Computed values

P42/mnm IrO2(101) on P4/mmm MnIr(101) was studied in r2SCAN+rVV10, where its interfacial work of separation equals 3.59 J/m^2, its minimum interfacial distance equals 1.83 angstrom and its CPD equals 0.37 eV.

monoclinic TaS₃(102̄)/hexagonal Al₅C₃N(0001) was studied in r2SCAN+rVV10, where its minimum interfacial distance equals 2.49 angstrom and its dipole potential step across the interface equals 0.56 eV.

a ZnTe/CdₓMg₁₋ₓSe (x = 0.5625) heterostructure (substrate: ZnTe(001)) was studied in HSE06 with spin–orbit coupling, where its electron barrier from ZnTe into Cd₀.₅₆₂₅Mg₀.₄₃₇₅Se equals -0.942 eV, its hole barrier from ZnTe into Cd₀.₅₆₂₅Mg₀.₄₃₇₅Se equals 1.137 eV, its calculated band gap of ZnTe equals 1.989 eV and its calculated band gap of Cd₀.₅₆₂₅Mg₀.₄₃₇₅Se equals 2.183 eV.

Within r2SCAN meta-GGA, β-Ga₂O₃(001) covered by Au is found to have an energy per unit interface area of 1.88 J/m^2.

rhombohedral Ba₂BiSbO₆(112̄0)/cubic TiPtGe(110) was studied in r2SCAN+rVV10, where its interfacial work of separation equals 2.62 J/m^2, its minimum interfacial distance equals 1.82 angstrom and its dipole potential step across the interface equals -0.25 eV.

Fe₃Ni/amorphous HfO₂ was studied in r2SCAN meta-GGA (remark: a learned potential made the glass), where its Φm of the separated electrode equals 4.148 eV and its unrelaxed Wad equals 2.058 J/m^2.

Within r2SCAN meta-GGA, Au₃Ta/amorphous HfSiO₄ (remark: a learned potential made the glass) is found to have a Φm of the separated electrode of 4.647 eV and an unrelaxed Wad of 0.361 J/m^2.

R-3c AlF3(10-14) on F-43m GaP(110) was studied in r2SCAN+rVV10 with HSE06 band edges, where its hole barrier from AlF₃ into GaP equals -6.81 eV and its electron barrier from GaP into AlF₃ equals 1.73 eV.